compound, space group, case, method, remark, result
Zn4Se3Te, Pmm2, "neutral Te vacancy, 32-atom cell", GW (G0W0@r2SCAN), -, theoretical largest energy gap near the Fermi level 2.614 eV; theoretical energy separation between the highest filled and lowest empty states 2.614 eV
C40 VSi2, -, -, PBEsol+DMFT, -, largest local d moment surviving at long times in the paramagnet 0.240 μ_B; largest instantaneous d-shell magnetic moment 1.831 μ_B; ratio of the quasiparticle effective mass to the band mass 1.224
CaPd2Sn intermetallic, P6_3/mmc, "lead substituting for tin (Pb_Sn), site fraction 1/8", r²SCAN, -, electronic density of states near the Fermi level (within about 0.4 eV) 0.482 states/eV per atom
Sn8Se5S3, P1, -, vdW-DF, doubtful: it includes the strain energy of another functional's geometry, mixing enthalpy with respect to Cmc21 SnS and Cmc21 SnSe 5.433 meV per atom
Zr3PtCu2Al3 intermetallic, P-62m, "(10-10) face, 17.0 Å thick layer", r²SCAN, -, E_surf 2.22 J m⁻²
Na4BrI3, Pm-3m, -, r2SCAN+rVV10, -, theoretical largest energy gap near the Fermi level 4.453 eV; theoretical energy separation between the highest filled and lowest empty states 4.453 eV
K4As3PH4, P1, -, r²SCAN, doubtful: it includes the strain energy of another functional's geometry, ΔEf -0.37 eV atom⁻¹
Pd2Au6Al intermetallic, C2/m, -, PET-OMAD-S (machine-learned potential), -, volume 16.1 Å3/atom
(100)-oriented Y3GeC surface, Cmcm, 7.4 Å thick layer, r2SCAN+SOC, "doubtful: the cells may differ in a second way, such as a distortion that only some of them made, so their differences needn't come from the stated change", vacuum work function 2.67 eV
MgCuAs, P3m1, "(11-20) surface, 4.1 Å film", GGA-PBEsol, -, electron affinity (EA) 4.07 eV
ZrPd2In intermetallic, -, "(110)-oriented film, thickness ~7 Å, Ga replacing the outermost In atoms", HSE, doubtful, electronic density of states near the Fermi level (within about 0.2 eV) 0.390 states/eV per atom
magnesium lead bromide (MgPbBr4), P2/m, "antimony substituting for lead (Sb_Pb), site fraction 1/4", r2SCAN+D3(BJ), -, cell length a 6.342 Å; length of lattice vector b 3.939 Å; c 7.362 Å; mean distance between the dopant and its 6 nearest neighbours 3.008 Å; change in average atomic volume -1.451 %